First-principles data

r2SCAN+rVV10 gives La4Te7 [P-42m] a bulk elastic modulus of 55 GPa.
r2SCANh gives NaCaSiO3(OH) [P2_1] a net magnetization of 0.00 μ_B/atom.